DFT results

compound & case & functional & remark & result \\
\hline
cluster of 3 Ag atoms on α-cristobalite SiO2(101) with 4.9 surface F per nm² & lowest-energy structure found, unreacted with the surface & DFT (PBEsol) & the same calculation in r2SCAN+rVV10 missed its lab check & energy per atom to break the cluster up completely into isolated adatoms on the surface 1.03 eV; single-atom removal energy, referenced to an isolated adatom on the surface 1.10 eV; ΔE per atom relative to bulk metal 2.00 eV; binding energy per atom relative to free atoms (positive = bound) 1.09 eV \\
a 6-atom Ag cluster on Si(111), with one CH3 on each top Si atom & lowest form found, unreacted with the surface & DFT (PBEsol) & the same calculation in r2SCAN+rVV10 missed its lab check & energy per atom to break the cluster up completely into isolated adatoms on the surface 1.56 eV; ΔE per atom relative to bulk metal 1.39 eV; binding energy per atom relative to free atoms (positive = bound) 1.70 eV; fragmentation energy into adsorbed clusters of 4 and 2 atoms 2.07 eV; fragmentation energy into adsorbed clusters of 3 and 3 atoms 3.15 eV \\
Rh_6 adsorbed on NH-for-N substituted TiN(111) (the next N layer fully replaced by NH) & lowest-energy structure found, unreacted with the surface & DFT (PBEsol) & the same calculation in r2SCAN+rVV10 missed its lab check; rests on an intact structure that is metastable against reacting with the surface; an idealized termination & energy per atom to break the cluster up completely into isolated adatoms on the surface 0.59 eV; ΔE per atom relative to bulk metal 2.44 eV; binding energy per atom relative to free atoms (positive = bound) 4.24 eV; fragmentation energy into adsorbed clusters of 4 and 2 atoms 2.62 eV \\
clean α-Al2O3(0001) surface with an adsorbed In_3 cluster & lowest-energy structure found, unreacted with the surface & DFT (PBEsol) & the same calculation in r2SCAN+rVV10 missed its lab check; the flat form isn't level & energy per atom to break the cluster up completely into isolated adatoms on the surface 0.38 eV; single-atom removal energy, referenced to an isolated adatom on the surface 0.32 eV; binding energy per atom relative to free atoms (positive = bound) 2.01 eV \\
Ni cluster with 4 atoms on Cu(100) & lowest-energy structure found, unreacted with the surface & RPBE & the same calculation in r2SCAN+rVV10 missed its lab check; a larger cell may hold a lower, longer shape & energy per atom to break the cluster up completely into isolated adatoms on the surface 0.43 eV; single-atom removal energy, referenced to an isolated adatom on the surface 0.87 eV; ΔE per atom relative to bulk metal 0.74 eV; binding energy per atom relative to free atoms (positive = bound) 3.39 eV; fragmentation energy into adsorbed clusters of 2 and 2 atoms 0.84 eV \\
a 5-atom Mg cluster on monolayer WSe2 & lowest form found, unreacted with the surface & r2SCAN+rVV10 & this method missed its lab check & energy per atom to break the cluster up completely into isolated adatoms on the surface 0.47 eV; single-atom removal energy, referenced to an isolated adatom on the surface 0.76 eV; ΔE per atom relative to bulk metal 1.09 eV; binding energy per atom relative to free atoms (positive = bound) 0.73 eV; fragmentation energy into adsorbed clusters of 3 and 2 atoms 0.88 eV \\
Co_3 cluster on the clean distorted cubic TaN(100) surface & lowest-energy structure found, unreacted with the surface & r2SCAN+rVV10 & this method missed its lab check; the slab's magnetism may be an artefact; a soft, vacancy-free slab, unlike the real crystal & energy per atom to break the cluster up completely into isolated adatoms on the surface 0.62 eV; single-atom removal energy, referenced to an isolated adatom on the surface 0.91 eV; binding energy per atom relative to free atoms (positive = bound) 3.50 eV \\
adsorbed tungsten cluster of 2 atoms on clean monoclinic HfO2(-111) & lowest-energy structure found, unreacted with the surface & DFT (PBEsol) & the same calculation in r2SCAN+rVV10 missed its lab check; rests on an intact structure that is metastable against reacting with the surface & energy per atom to break the cluster up completely into isolated adatoms on the surface 1.90 eV; single-atom removal energy, referenced to an isolated adatom on the surface 3.81 eV; ΔE per atom relative to bulk metal 4.43 eV; binding energy per atom relative to free atoms (positive = bound) 4.72 eV \\
cluster of 3 In atoms on a MoS2 monolayer & lowest-energy structure found, unreacted with the surface & DFT (PBEsol) & the same calculation in r2SCAN+rVV10 missed its lab check & energy per atom to break the cluster up completely into isolated adatoms on the surface 0.32 eV; single-atom removal energy, referenced to an isolated adatom on the surface 0.62 eV; binding energy per atom relative to free atoms (positive = bound) 1.62 eV \\
Rh cluster with 3 atoms on Ru(0001) & lowest-energy structure found, unreacted with the surface & RPBE & the same calculation in r2SCAN+rVV10 missed its lab check & energy per atom to break the cluster up completely into isolated adatoms on the surface 0.22 eV; single-atom removal energy, referenced to an isolated adatom on the surface 0.42 eV; ΔE per atom relative to bulk metal 0.40 eV; binding energy per atom relative to free atoms (positive = bound) 4.59 eV \\